ScZrN2 (R-3m) was studied in r2SCAN (remark: without LO-TO splitting), where its highest zone-center phonon equals 582 cm-1.
Within GFN1-xTB (tight binding), Ru7Al (Fm-3m, #225) is found to have a volume of 13 Å³/atom.